DFT results

ZrP2O6F2 (P-3m1, No. 164), ultrathin sheet, thickness 1 layer
functional: r²SCAN+D3(BJ)-ATM
ionization potential: 8.30 eV

NaHClBr(0 1 0) (Cm, No. 8), d_slab = 6.6 Å
functional: r²SCAN
ionization potential: 6.75 eV